First-principles data

Task: estimate the r2SCAN result for manganese on a titanium site at an I2-type (0001) stacking fault in titanium (P6$_{3}$/mmc) (remark: this method probably overstates the magnetism).
Answer: nearest-neighbor distance of Mn on the site nearest the fault plane 2.88 angstrom, shortest bond length of Mn in the bulk-like region away from the fault 2.849 angstrom and relaxation volume far from the fault -2.6 Å³